DFT results

cyclo[CH2CHCHCHCHCH] adsorbed on Rh(111) by rev-vdW-DF2 => q$_{Bader}$(ads) -0.09 e, adsorption-induced work function change at a coverage of one adsorbate per 1.01 nm² -1.06 eV, maximum harmonic vibrational wavenumber of the adsorbate 3031 cm-1
SiH2I adsorbed on Si-terminated tetragonal MoSi2(112) precovered with 12.1 O per nm², 1.24 nm² cell by rev-vdW-DF2 (remark: the surface itself rearranges; the layer has a lower arrangement that the search missed; may include a further rebuilding of the surface) => q$_{Bader}$(ads) -0.03 e, adsorbate-induced work function change -0.34 eV, maximum harmonic vibrational wavenumber of the adsorbate 2189 cm-1
RuCl(CO) adsorbed on Ru/Si-terminated CsCl-type RuSi(110) by rev-vdW-DF2 => q$_{Bader}$(ads) -0.94 e, adsorption-induced work function change at a coverage of one adsorbate per 0.97 nm² 0.39 eV, maximum harmonic vibrational wavenumber of the adsorbate 1912 cm-1
Ti(CH$_{3}$)$_{2}$ adsorbed on the N/Ti-terminated TiN(100) surface by rev-vdW-DF2 => q$_{Bader}$(ads) -0.07 e, adsorption-induced work function change at a coverage of one adsorbate per 1.07 nm² -0.03 eV, maximum harmonic vibrational wavenumber of the adsorbate 3058 cm-1
Ru(10$\bar{1}$1) with adsorbed CH$_{3}$C(CH)C(CH$_{2}$)CH$_{3}$ by rev-vdW-DF2 => q$_{Bader}$(ads) -0.67 e, adsorption-induced work function change at a coverage of one adsorbate per 0.93 nm² -0.93 eV, maximum harmonic vibrational wavenumber of the adsorbate 3018 cm-1
SiHCl/HfSi(210) (Si termination, lattice parameters b < c < a) by rev-vdW-DF2 => q$_{Bader}$(ads) -0.53 e, adsorption-induced work function change at a coverage of one adsorbate per 1.07 nm² 0.08 eV, maximum harmonic vibrational wavenumber of the adsorbate 2077 cm-1
cyclo[CH$_{2}$CHCHCHCHCH](ads) on Ir(111) by rev-vdW-DF2 => q$_{Bader}$(ads) -0.04 e, adsorption-induced work function change at a coverage of one adsorbate per 1.03 nm² -1.25 eV, maximum harmonic vibrational wavenumber of the adsorbate 3043 cm-1
SiHN(CH3)2 adsorbed on Si-terminated C54-TiSi2(111) by rev-vdW-DF2 => q$_{Bader}$(ads) 0.00 e, adsorption-induced work function change at a coverage of one adsorbate per 1.36 nm² -0.55 eV, maximum harmonic vibrational wavenumber of the adsorbate 3029 cm-1
SiMe3Cl adsorbed on Si(111), with one H on each top Si atom, molecular adsorption, coverage 0.87 nm⁻² by r²SCAN+rVV10 => total Bader charge summed over the adsorbate atoms, net of nuclear charge -0.01 e, adsorbate-induced shift of the vacuum level -0.30 eV
W(110) with adsorbed CH$_{3}$CH$_{2}$CH$_{2}$CH by rev-vdW-DF2 => q$_{Bader}$(ads) -0.82 e, adsorption-induced work function change at a coverage of one adsorbate per 1.14 nm² -0.68 eV, maximum harmonic vibrational wavenumber of the adsorbate 3016 cm-1
CH$_{2}$CHCH$_{2}$ adsorbed on the Al/Ni-terminated NiAl(110) surface by rev-vdW-DF2 => q$_{Bader}$(ads) -0.70 e, adsorption-induced work function change at a coverage of one adsorbate per 0.94 nm² -0.51 eV, maximum harmonic vibrational wavenumber of the adsorbate 3064 cm-1
Ni(111) with adsorbed SiCl(CH$_{3}$)$_{2}$ by rev-vdW-DF2 => q$_{Bader}$(ads) 0.18 e, adsorption-induced work function change at a coverage of one adsorbate per 0.85 nm² -0.61 eV, maximum harmonic vibrational wavenumber of the adsorbate 3016 cm-1
atomic H adsorbed on fluorinated rutile SnO2(110), with 4.7 terminal F and 4.7 bridging F per nm², coverage 0.78 per nm² by r²SCAN+rVV10 (remark: a self-trapped state could be lower; the gap nearly closes, so it's sensitive to the cell and method) => total Bader charge summed over the adsorbate atoms, net of nuclear charge 0.73 e, adsorbate-induced shift of the vacuum level -1.08 eV, adsorbate spin magnetic moment from Hirshfeld partitioning (absolute value) 0.00 μB
adsorbed SiF$_{4}$ on β-Si$_{3}$N$_{4}$(0001) with surface densities of 6.0 nm⁻² NH$_{2}$ and 6.0 nm⁻² NH, molecular adsorption, coverage 0.67 nm⁻² by r²SCAN+rVV10 => total Bader charge summed over the adsorbate atoms, net of nuclear charge -0.11 e, adsorbate-induced shift of the vacuum level 1.15 eV
Sn(NMe2)4 adsorbed on hydroxylated monoclinic ZrO2(-111), with 4.5 bridging OH per nm², molecular adsorption, coverage 0.75 nm⁻² by r²SCAN+rVV10 (remark: a bond of the surface opens) => total Bader charge summed over the adsorbate atoms, net of nuclear charge 0.04 e, adsorbate-induced shift of the vacuum level -0.04 eV
SiCl$_{4}$/m-HfO$_{2}$($\bar{1}$11) (clean surface), molecular adsorption, coverage 0.76 nm⁻² by r²SCAN+rVV10 (remark: at best metastable, as a reacted form is lower in r2SCAN+rVV10) => total Bader charge summed over the adsorbate atoms, net of nuclear charge 0.05 e, adsorbate-induced shift of the vacuum level 0.82 eV
Si(CH3)3N(CH3)2(ads) on clean Pd(111), molecular adsorption, coverage 0.95 nm⁻² by r²SCAN+rVV10 => total Bader charge summed over the adsorbate atoms, net of nuclear charge 0.15 e, work function shift upon adsorption -1.37 eV
ZrCp(NMe2)3 adsorbed on α-cristobalite SiO2(101) with 2.4 OSiMe3 and 2.4 OH per nm², molecular adsorption, coverage 0.61 nm⁻² by r²SCAN+rVV10 (remark: distant slab atoms move, so it may depend on the cell's size; one of several forms of this termination) => total Bader charge summed over the adsorbate atoms, net of nuclear charge 0.01 e, adsorbate-induced shift of the vacuum level 0.11 eV
Cu(111) with adsorbed AlH$_{2}$(N(CH$_{3}$)$_{3}$) by rev-vdW-DF2 (remark: some starts fell apart, so it may be short-lived) => q$_{Bader}$(ads) 0.66 e, adsorption-induced work function change at a coverage of one adsorbate per 0.9 nm² -1.70 eV, maximum harmonic vibrational wavenumber of the adsorbate 3053 cm-1
O$_{3}$ on NH-terminated θ-TaN(0001), a complete NH layer occupying the next N sites, molecular adsorption, coverage 1.12 nm⁻² by r²SCAN+rVV10 (remark: an idealized termination; at best metastable, as a reacted form is lower in r2SCAN+rVV10) => total Bader charge summed over the adsorbate atoms, net of nuclear charge -0.66 e, work function shift upon adsorption 1.79 eV
CH$_{2}$C(CH)NH$_{2}$ adsorbed on the Mo/N-terminated (001) surface of β-Mo$_{2}$N by rev-vdW-DF2 (remark: the program warned about an electronic state) => q$_{Bader}$(ads) -0.85 e, adsorption-induced work function change at a coverage of one adsorbate per 1.08 nm² -0.48 eV, maximum harmonic vibrational wavenumber of the adsorbate 3435 cm-1
Al(CH3CH(CH2)CH3)(Me-amd) adsorbed on Al/Rh-terminated RhAl(110), Me-amd: N,N'-dimethylacetamidinate by rev-vdW-DF2 => q$_{Bader}$(ads) 0.50 e, adsorption-induced work function change at a coverage of one adsorbate per 1.77 nm² -0.90 eV, maximum harmonic vibrational wavenumber of the adsorbate 3045 cm-1
NH2NH adsorbed on Mo(110) precovered with 2.3 (Cp) per nm², 1.75 nm² cell by rev-vdW-DF2 => q$_{Bader}$(ads) -0.55 e, adsorbate-induced work function change -0.15 eV, maximum harmonic vibrational wavenumber of the adsorbate 3311 cm-1
EtCp adsorbed on Ni-terminated δ-Ni2Si(100) (axes b < a < c) by rev-vdW-DF2 => q$_{Bader}$(ads) -0.23 e, adsorption-induced work function change at a coverage of one adsorbate per 1.05 nm² -0.67 eV, maximum harmonic vibrational wavenumber of the adsorbate 3103 cm-1